Calculated properties

| formula | symmetry | system | theory | remark | result |
|---|---|---|---|---|---|
| fcc Pd | - | - | LDA | doubtful | density of states within about 0.4 eV of the Fermi energy 1.697 states/eV per atom |
| MgCr6Al2GaAs3 | P-6m2 | - | TPSS | - | density of states within about 0.4 eV of the Fermi energy 0.678 states/eV per atom |
| Ti4S7Te | Pm | -1% (001) biaxial strain | LDA | - | density of states within about 0.4 eV of the Fermi energy 0.478 states/eV per atom |
| Zr5TiN6 | Pmmm | - | r2SCAN | - | density of states within about 0.4 eV of the Fermi energy 0.348 states/eV per atom |
| Ru6Ir | P-3m1 | at 1.5 GPa | LDA | - | density of states within about 0.4 eV of the Fermi energy 0.815 states/eV per atom |
| TiWMo2Se6Te2 | Cm | -0.5% biaxial strain in the (100) plane | optB88-vdW | - | density of states within about 0.4 eV of the Fermi energy 0.358 states/eV per atom |
| Ga4Al4N7As | Pm | +1.6% uniaxial strain along [100], other dimensions held | PBE+D3(BJ) | - | density of states within about 0.4 eV of the Fermi energy 0.054 states/eV per atom |
| Pd2Co6GeSi7 | Pm | - | PBEsol | - | density of states within about 0.4 eV of the Fermi energy 0.433 states/eV per atom |
| HfTa2TiO8 | Pm | under 8 GPa pressure | PBEsol | - | density of states within about 0.4 eV of the Fermi energy 0.432 states/eV per atom; spin polarization near the Fermi level 15.67 %; maximum spin magnetic moment on a single atom 0.299 Bohr magnetons |
| AuNiSn2 | P-31m | - | PBEsol | doubtful | density of states within about 0.4 eV of the Fermi energy 0.445 states/eV per atom |
| TaNbW2Se8 | Pmm2 | +1.6% (010) biaxial strain, out-of-plane dimension fixed | GFN1-xTB (tight binding) | - | density of states within about 0.4 eV of the Fermi energy 0.455 states/eV per atom; E_strain 4.989 meV atom⁻¹; mean in-plane normal stress in the tension-positive convention 2.609 GPa |
| Hf4Co7Ge6 | Im-3m | - | PBE | doubtful: the average over energy may be far from the value at the Fermi level itself, and can even change the other way | density of states within about 0.4 eV of the Fermi energy 0.445 states/eV per atom |